| Compound | Case | Method | Remark | DOS near EF (about ±0.2 eV) [states/eV per atom] |
|---|---|---|---|---|
| Ag5Al3 | thin film exposing the (100) face, ~9 Å thick ({103} of the parent tetragonal lattice), outermost Ag replaced by Pd | DFT-HSE06 | doubtful | 0.282 |